DFT results

Q: What does r²SCAN on HSE06 geometries give for P$_{Al}$ in corundum (Al$_2$O$_3$) (charge +1, spin 1/2, about C3 symmetry, nucleus: Al with 6 O at 1.83 to 1.97 Å, 3.67 Å from the atom with the most spin, mean of 3 alike) (remark: this charge is never the stable one; the isotropic part lacks core polarization)?
A: The isotropic ²⁷Al hyperfine coupling a is 5.70 MHz and the axial ²⁷Al hyperfine coupling b (A∥ = a + 2b) is 0.90 MHz.

Q: What does PBEsol on HSE06 geometries give for As$_{Al}$ in wurtzite AlN (charge -3, spin 1/2, about C1 symmetry, nucleus: Al with 4 N at 1.84 to 1.92 Å, 2.73 Å from the atom with the most spin) (remark: this charge is never the stable one; the isotropic part lacks core polarization)?
A: The isotropic ²⁷Al hyperfine coupling a is -2.78 MHz and the axial ²⁷Al hyperfine coupling b (A∥ = a + 2b) is 1.27 MHz.

Q: What does PBEsol on HSE06 geometries give for the Ge$_{Si}$–Al$_{Si}$ pair in alpha-quartz SiO$_2$ (space group No. 154) (charge 0, spin 1/2, about C1 symmetry, nucleus: Al with 4 O at 1.69 to 1.84 Å, part of the defect, 1.84 Å from the atom with the most spin) (remark: HSE06, which gave the structure, may spread the hole too far; the isotropic part lacks core polarization)?
A: The isotropic ²⁷Al hyperfine coupling a is -23.2 MHz and the axial ²⁷Al hyperfine coupling b (A∥ = a + 2b) is 0.30 MHz.

Task: estimate the PBEsol on HSE06 geometries result for the V$_{Si}$–Al$_{Si}$ pair in diamond cubic Si (space group No. 227) (charge -1, spin 1, about D3d symmetry, nucleus: Al with 6 Si at 2.74 to 2.76 Å, part of the defect, 2.74 Å from the atom with the most spin) (remark: the ground state is unsure; the isotropic part lacks core polarization).
Answer: isotropic ²⁷Al hyperfine coupling a -25.5 MHz and axial ²⁷Al hyperfine coupling b (A∥ = a + 2b) 0.31 MHz